crystal; system; method; remark; apparent activation energy relative to the separated reactants [eV]; transition-state energy relative to the adsorbed state [eV]; E_TS(inhibited) − E_TS(uninhibited), each at its best site [eV]
bare W(110) slab; "reaction Hf(MeCp)2Me(OMe) → Hf(MeCp)2(OMe)* + Me* (Hf(MeCp)2Me(OMe) = methoxo(methyl)bis(methylcyclopentadienyl)hafnium) at a full inhibitor layer of ethanol (bound by EtOH → C2H5O* + ½ H2; 6.7 per nm²), less one molecule per cell,, A = 1.48 nm² per cell"; rev-vdW-DF2//r2SCAN+rVV10; "not checked against measurements; an unconfirmed saddle; the reference layer relaxed to a lower form"; 1.70; 2.28; 4.24